Simulation summary

| crystal | symmetry | case | theory | remark | defect formation energy [eV] |
|---|---|---|---|---|---|
| HfTiI6 | P-31m | neutral Ar interstitial, 24-atom cell, from the pure elements | DFT-r2SCAN | doubtful: it includes the strain energy of another functional's geometry | 1.34 |